DFT results

Task: estimate the r²SCAN+rVV10 result for Ag₅Mg₅Sr₂ (Pmmm).
Answer: theoretical density 5.00 g cm⁻³, signed distance to the hull of all other phases (positive above) 23 meV/atom, cohesive energy Ec 2.58 eV atom⁻¹ and D(EF) 0.48 per eV per atom

Q: What does r²SCAN+rVV10 give for ZnLi₂GeTeS₃ (P1)?
A: The theoretical density is 3.58 g cm⁻³, the signed distance to the hull of all other phases (positive above) is 31 meV/atom and the cohesive energy Ec is 3.49 eV atom⁻¹.

Q: What does r²SCAN give for GaNi₃ (Pm3̄m)?
A: The theoretical density is 9.21 g cm⁻³, the signed distance to the hull of all other phases (positive above) is -23 meV/atom, the cohesive energy Ec is 4.48 eV atom⁻¹ and the D(EF) is 0.52 per eV per atom.

Task: estimate the r²SCAN result for Sr16ErSc15O40 (Cm).
Answer: theoretical density 4.56 g cm⁻³ and signed distance to the hull of all other phases (positive above) 76 meV/atom

Q: What does r²SCAN give for Ni₆NbZr (Pmm2)?
A: The theoretical density is 8.94 g cm⁻³, the signed distance to the hull of all other phases (positive above) is 29 meV/atom, the cohesive energy Ec is 5.34 eV atom⁻¹ and the D(EF) is 0.57 per eV per atom.

Q: What does r²SCAN give for SiP₂O₇ (silicon pyrophosphate) (P6₃/m)?
A: The theoretical density is 2.89 g cm⁻³, the signed distance to the hull of all other phases (positive above) is 6 meV/atom and the cohesive energy Ec is 5.63 eV atom⁻¹.
In experiments on SiP2O7 (AIII, monoclinic, P21/c), the density is 3.046 g/cm³ (single crystal, X-ray density, X-ray diffraction).

Q: What does r²SCAN give for Pd₅ScP (P4/mmm)?
A: The theoretical density is 9.40 g cm⁻³, the cohesive energy Ec is 4.79 eV atom⁻¹ and the D(EF) is 0.246 per eV per atom.

Q: What does r²SCAN give for Fe7Ti5O18 (P1)?
A: The theoretical density is 4.94 g cm⁻³, the signed distance to the hull of all other phases (positive above) is 24 meV/atom and the cohesive energy Ec is 5.98 eV atom⁻¹.